First-principles data

Q: What does r2SCAN on r2SCAN+rVV10 geometries give for an F atom (bonded to Hf; one of 4 alike) of intact adsorbed HfF4 on amorphous SiO2 with 4.1 F per nm² (coverage 0.69 per nm²) (remark: one small patch, and a learned potential made the glass; the surface is metastable, as it has a lower form)?
A: The ground-state Bader charge of F is -0.72 e, the F Bader charge (core-hole state, incl. hole charge) is 0.02 e, the change in adsorbate Bader electron population from the ground state to the core-hole state (overestimates electron transfer) is 0.10 and the spread of initial-state F 1s binding-energy shifts over like sites (maximum minus minimum) is 0.08 eV.

Q: What does harmonic transition-state theory on optB88-vdW//rev-vdW-DF2 give for the reaction Ni(CO)4* → Ni(CO)3* + CO* on Ni-terminated δ-Ni2Si(100) (axes b < a < c) precovered with 3.8 CO per nm² (1.05 nm² surface supercell) (remark: the same calculation in rev-vdW-DF2 missed its lab check on clean surfaces' barriers; the layer rearranges into a higher form than its reference, and a lower one may exist; only an estimate, as no saddle converged; may be too fast, as any rise to the separated fragments isn't counted)?
A: The log10 of the reactive sticking probability at 300 °C, assuming no blocking by the layer is 0.0.

Q: What does r2SCAN ΔSCF on r2SCAN+rVV10 geometries give for a Mg atom (bonded to 2 C, and to 3 O of the surface) of intact adsorbed Mg(EtCp)2 on hydroxylated α-Al$_2$O$_3$ (0001) facet with bridge-bonded OH at a surface concentration of 15.3/nm² (adsorbed at a surface density of 0.73 × 10¹⁴ per cm²) (remark: its lab check passed, but had no case like this; partly dissociated, with a bond stretched by over 18%; its calibration, in a metal, may not carry over)?
A: The E$_B$(Mg 2p3/2) (adsorbate-free surface E$_{vac}$ = 0, calibrated to one experimental line) is 53.81 eV.

Task: estimate the harmonic transition-state theory on r2SCAN+rVV10//rev-vdW-DF2 result for the reaction Ti(N(CH3)2)3(Cp)* → Ti(CH3NCH2)(N(CH3)2)2(Cp)* + H* on Si/Ti-terminated C54-TiSi2(131) (axes a < b < c) (remark: the same calculation in rev-vdW-DF2 missed its lab check on barriers; an adsorbate's ring lies on the surface, and has nearly left its metal; the barrier may be too low, as DFT didn't follow the whole path).
Answer: decadic logarithm of the forward rate coefficient in s⁻¹ at 200 °C 2.6, decadic logarithm of the forward rate coefficient in s⁻¹ at 300 °C 4.3 and decadic logarithm of the forward rate coefficient in s⁻¹ at 400 °C 5.5

Q: What does DD-RSH-CAM give for P on Al's site in MgAl2O4 spinel (Fd-3m)?
A: The nearest-neighbour P–O distance, charge state +2 is 1.72 Å, the displacement of P from the lattice site in charge state +2 is 0.00 Å, the nearest-neighbour P–O distance, charge state 0 is 1.64 Å and the displacement of P from the lattice site in charge state 0 is 0.29 Å.

Task: estimate the HSE result for a complex of Si at the Hf position and W at the Hf position (SiHf–WHf) in monoclinic hafnium oxide (charge +1, spin 1/2, about C1 symmetry, nucleus: Hf with 7 O at 2.04 to 2.25 Å, 3.42 Å from the atom with the most spin).
Answer: Voronoi spin population of the atom 0.006 electrons and d-orbital spin population in the atom's PAW sphere 0.005 electrons

Task: estimate the optB88-vdW//rev-vdW-DF2 result for the conversion of adsorbed MoO$_2$(CH$_3$)I and adsorbed hydrogen into adsorbed MoO$_2$I and adsorbed CH$_4$ on Mo(111) (remark: this method puts whole depositions too far uphill; a pose with a barely broken bond is lower).
Answer: surface reaction energy ΔE, each adsorbate in its own cell -0.06 eV

Q: What does r2SCAN+rVV10 give for the band of the antisymmetric deformation of CH3 bonded to Ru (mixed with the antisymmetric deformation of CH3 bonded to In; 2 modes per cell) at the reacting site after the step InMe3 → InMe2* + Me* on Ru(0001)-(2×2)-O (hcp hollow, 1/4 ML) (1.0 nm² supercell) (remark: such values missed their lab check in r2SCAN+rVV10; the product may have lower forms)?
A: The intensity-weighted mean harmonic frequency is 1426 1/cm and the harmonic band position after H → D exchange is 1034 1/cm.

Q: What does RPBE//rev-vdW-DF2 give for TaI$_2$ adsorbed on Al-terminated Al$_3$Ta(110) precovered with 9.3 C per nm² (1.4 nm² surface supercell) (remark: the same calculation in rev-vdW-DF2 missed its lab check on clean surfaces; the surface itself rearranges; the layer rearranges into a lower form than its reference; a pose with a barely broken bond is lower; an adsorbed state may be short-lived; the layer has a lower arrangement that the search missed; the search may have missed a lower arrangement of the layer; may include a further rebuilding of the surface)?
A: The formation energy with Ta(s), HI(g) and H$_2$(g) as reference states is -3.63 eV.

Q: What does HSE give for a complex of N at the O position and Ti at the In position (NO–TiIn) in bixbyite indium oxide (Ia-3) (charge +3, spin 1/2, on the In site with 6 O at a mean 2.19 Å, about C1 symmetry, nucleus: O with 4 In at 2.11 to 2.27 Å, 3.41 Å from the atom with the most spin)?
A: The isotropic ¹⁷O HFCC is -2.74 MHz, the electron–nuclear dipolar coupling constant T for ¹⁷O (A∥ = A$_{iso}$ + 2T) is -2.35 MHz, the oxygen-17 quadrupole coupling constant (QCC) is 1.96 MHz, the η$_Q$ is 0.56, the Voronoi spin population of the atom is 0.013 electrons and the PAW-sphere p spin population of the atom is 0.011 electrons.

Task: estimate the r2SCAN+rVV10 result for a surface O atom (bonded to O and 3 Ti; 2.0 Å below the adsorbate-free surface's top heavy atom) beside reacted XeF2 (split into Xe (with no bond to the surface) and 2 × F (on Ti)) on hydroxylated anatase TiO$_2$(001) surface (4.7 terminal OH/nm²) (adsorbed at a surface density of 0.78 × 10¹⁴ per cm²) (remark: the real surface's full reconstruction is left out; other products may be lower).
Answer: oxygen–oxygen bond length 1.44 Å, smallest bonded O–Ti distance 2.10 Å and largest bond length d(O–Ti) 2.17 Å

Task: estimate the GGA-PBEsol result for anatase TiO$_2$:Mg,Sb (1 Mg and 2 Sb at Ti sites, 16-formula-unit cell) (space group C2, fully optimized lattice, most stable atomic arrangement found, axes referred to ideal anatase with a ≤ b) (remark: not checked against measurements; includes local shifts around the defects).
Answer: mean polar displacement Δ_Ti along a 0.010 Å, average polar displacement of Ti along b 0.010 Å, average polar displacement of Ti along c 0.000 Å and ionic polarization calculated from formal charges 1.7 μC cm⁻²

Task: estimate the r2SCAN+rVV10 result for (La, V) co-doped monoclinic HfO$_2$ (P21/c) with 6.25% La and 6.25% V on the cation sites (unstressed, disorder represented by a single Hf$_{28}$La$_2$V$_2$O$_{64}$ quasirandom cell).
Answer: lattice parameter β of the monoclinic cell 98.3 ° and V per cation 35.04 Å3

Q: What does r2SCAN+rVV10 on rescaled rev-vdW-DF2 geometries give for F migration toward the surface in the Ru/Si-terminated CsCl-type RuSi(110) slab (weakest-bound F_ads of 7 per cell (9.6 atoms nm⁻²), starting 2.15–4.3 Å below the surface and ending in the first 2.15 Å below it, both at minimum-energy sites, coadsorbates staying on the surface) (remark: not checked against measurements; the saddle leads to a state with a displaced host atom; not the effective barrier, as the route passes a lower minimum that would trap the atom)?
A: The transition-state energy relative to the initial state, excluding zero-point energy is 0.33 eV.

Task: estimate the HSE06 ΔSCF on r2SCAN geometries result for a Ga atom (with a share of the trapped electrons; neighbours O at 1.84, 1.94 and 2.00 Å; nearest metal Ga at 2.46 Å; 1.52 Å from the defect) at an O vacancy (charge 0; the missing O was bonded to 3 Ga; nearest metals Ga at 1.5 Å, Ga at 1.6 Å, Ga at 2.1 Å, Ga at 3.6 Å and Ga at 3.7 Å) in amorphous Ga-Zn mixed oxide with a molar Ga-to-Zn ratio of 5:1 (remark: not checked against measurements; a learned potential made the glass).
Answer: gallium 2p core-level binding energy minus its mean value in the film without defects -0.17 eV

Task: estimate the r2SCAN+rVV10 on rev-vdW-DF2 geometries result for an ordered monolayer of the sulfonic acid C4H10O3S (R-SO3H → RSO3* + H*, R = butyl, H* on a surface anion) on bare hexagonal La2O3(0001) (2.99 molecules per nm², 2 per cell) (remark: not checked against measurements; includes a rearrangement of the surface).
Answer: reaction energy per molecule relative to the uncoated surface and gas-phase molecules (negative = favorable) -3.13 eV

Task: estimate the LAK on r2SCAN geometries result for an O atom (bonded to 1 In and 2 Ga at 1.84 to 2.11 Å) in a-InGaZnO (In:Ga:Zn = 1:1:2) (non-defective cell, melt-quench realization 7) (remark: such values missed their lab check; a learned potential made the glass).
Answer: NQCC C_Q for ¹⁷O 5.52 MHz

Q: What does HSE06 on r2SCAN geometries give for an O atom (bonded to 3 In and 1 Ga; 3.24 Å from the defect) at an O vacancy holding one H (charge +1; as H on metal; the missing O was bonded to 3 In and 1 Zn; nearest metals In at 2.0 Å, Zn at 2.0 Å, In at 2.3 Å, In at 2.4 Å and Ga at 3.2 Å) in a-InGaZnO (In:Ga:Zn = 2:1:1) (remark: such values missed their lab check; a learned potential made the glass)?
A: The NQCC C_Q for ¹⁷O is -1.81 MHz.

Q: What does r2SCAN+rVV10 with spin–orbit coupling give for the Nb adatom defect in free-standing monolayer MoS$_2$ (2H phase) (remark: such values missed their lab check)?
A: The double donor level (2+/+) above E$_v$ is -0.19 eV, the double donor level (2+/+) below E$_c$ is 1.92 eV and the position of the +2/+1 defect transition level relative to E$_{vac}$ is -6.32 eV.

Task: estimate the r²SCAN result for a complex of N at the O position and Y at the Zr position (NO–YZr) in ordered Hf$_{0.5}$Zr$_{0.5}$O$_2$ (Pc) (atomically ordered alloy, global-minimum geometry for each charge state q) (remark: not checked against measurements).
Answer: relaxation volume at charge +1, Fermi level at the top of the valence band 11.3 Å3 and charge-state +1 relaxation volume, Fermi level pinned to the conduction band edge 13.4 Å3

Task: estimate the PBEsol on rescaled r2SCAN geometries result for (110) cleavage of boron nitride (F-43m) (cleaved across a 1.28 Å interlayer gap, symmetric mixed B/N termination, surface reconstruction in a 2.55 Å × 7.22 Å supercell) (remark: not checked against measurements).
Answer: relaxed cleavage energy (sum over both faces, most stable structure found in r2SCAN) 6.55 J/m^2

Task: estimate the r2SCAN ΔSCF result for an O atom (neighbours Ga at 1.83 Å (which has 5 O), Ga at 1.93 Å (6 O), Zn at 2.10 Å (4 O), Ga at 2.12 Å (5 O); 3.88 Å from the defect) at an O vacancy (charge +2; the missing O was bonded to 1 In, 1 Ga and 1 Zn; nearest metals Zn at 2.2 Å, In at 2.4 Å, Ga at 2.7 Å, Ga at 3.2 Å and Ga at 3.8 Å) in a-InGaZnO (In:Ga:Zn = 1:4:1) (remark: not checked against measurements; a learned potential made the glass; without the cell's charged background, about 0.2 eV higher per unit of positive charge).
Answer: oxygen 1s core-level binding energy minus its mean value in the film without defects 0.67 eV

Q: What does r2SCAN molecular dynamics give for the recoil ejection of MgCl from the surface of initially clean MgO(100) in which O is replaced by 2 Cl, 5.7 per square nanometre (kick along the outward normal to the group MgCl as a whole with ligands that it shared with its neighbours, which has 5 Mg-Cl and 1 Cl-Mg bonds to the surface and whose Mg lies 1.42 Å below the highest atom, 1.41 nm² cell at 0 K, one trajectory after a recoil of 7.92 eV, the departing fragment being the kicked atoms with any ligands that hung on them, less any that have broken away)?
A: The force opposing the fragment's departure at 10.16 fs is 1.14 eV/Å, the force opposing the fragment's departure at 21.25 fs is 1.43 eV/Å, the force opposing the fragment's departure at 32.84 fs is 1.71 eV/Å, the force opposing the fragment's departure at 43.04 fs is 1.97 eV/Å, the force opposing the fragment's departure at 56.55 fs is 2.13 eV/Å and the force opposing the fragment's departure at 70.92 fs is 2.21 eV/Å.

Q: What does r2SCAN+rVV10 give for the band of the antisymmetric C-H stretch of CH3 bonded to O (4 modes per cell) at the reacting site after the step N-H* + SiPh(OMe)3 → N-SiPh(OMe)2* + MeOH on (0001) surface of β-Si$_3$N$_4$ bearing 6.0 NH$_2$ and 6.0 NH per square nanometer (1.5 nm² supercell) (remark: the product may have lower forms)?
A: The average interatomic distance in the bonds that stretch is 1.095 Å and the k$_∥$ (Cartesian, interatomic, along the bond) is 29.3 eV/Å².